Calculated properties

Formula  Symmetry  System  Functional  Remark  Result
CrMoN2  P63/mmc  +1.2% biaxial strain in the (0001) plane  r2SCAN  -  N(E) within ~0.2 eV of E$_F$ 0.649 states/eV per atom; total energy per atom referenced to zero strain 4.950 meV per atom; direction-averaged in-plane stress σ$_{ip}$ (positive for tension) 7.449 GPa
tetragonal BaPCl  I4mm, no. 107  on the lattice of CaPCl  PBEsol  doubtful  N(E) within ~0.2 eV of E$_F$ 0.141 states/eV per atom
trigonal ReMo$_2$WS$_8$  P3m1, no. 156  -1% biaxial strain in the (0001) plane  PBE  -  N(E) within ~0.4 eV of E$_F$ 0.244 states/eV per atom; maximum site-projected spin moment 0.000 μB
trigonal HgCdS$_2$  P3m1, no. 156  -3.6% biaxial strain in the (10-10) plane  PBEsol  -  lowest zone-center optical phonon frequency (negative if imaginary) 25.40 cm-1
Cr2MnSb3  P-3m1  -  LDA  doubtful  N(E) within ~0.4 eV of E$_F$ 1.384 states/eV per atom; electron spin polarization in an energy window around E$_F$ 0.62 %; maximum site-projected spin moment 3.375 μB
I2 P1 Pb1 Y1  No. 187  -  r2SCAN  doubtful: it includes the strain energy of another functional's geometry  formation enthalpy -0.74 eV/atom
InGaAl2N4  Cm  -2% biaxial strain in the (001) plane  PBE  -  atomic volume 12.0 Å3/atom
hexagonal PtWGe  P$\bar{6}$2m, no. 189  -  SevenNet-0 (machine-learned potential)  without LO-TO splitting  highest Γ-point phonon frequency 247 cm-1
rhombohedral Bi$_2$LiKO$_6$  R3, no. 146  -  MACE-MPA-0 (machine-learned potential)  -  bulk modulus 63 GPa
BeCd3S2Se2  P3m1  +1% biaxial strain in the (11-20) plane, other dimensions held  PBEsol  -  effective mass of electrons 0.12 m_0
hexagonal Th$_5$Sb$_3$  P6$_3$/mcm, no. 193  -  PBEsol  without LO-TO splitting  highest Γ-point phonon frequency 165 cm-1
CsCl-type InPd  -  -  rSCAN  -  N(E) within ~0.2 eV of E$_F$ 0.320 states/eV per atom; avg. Fermi velocity v$_F$ 11.35 10⁵ m/s
monoclinic MoSnZr$_2$S$_8$  P2/m, no. 10  -  PBEsol  doubtful: it includes the strain energy of another functional's geometry  formation enthalpy -0.99 eV/atom
rhombohedral LiPF$_6$ (lithium hexafluorophosphate)  R$\bar{3}$, no. 148  +1% biaxial strain in the (0001) plane  PBE  -  lowest zone-center optical phonon frequency (negative if imaginary) 52.37 cm-1; ⟨ε$_∞$⟩ 1.845; n$_∞$ (orientational average) 1.358; birefringence (n$_e$ − n$_o$) 0.001
trigonal Ga$_8$Te$_2$Se$_5$S  P3m1, no. 156  -1% uniaxial strain along [11-20]  PBE+D3(BJ)  -  calculated energy band gap 0.32 eV
monoclinic C$_2$SiN$_4$  Pm, no. 6  -  PBE  -  calculated energy band gap 2.47 eV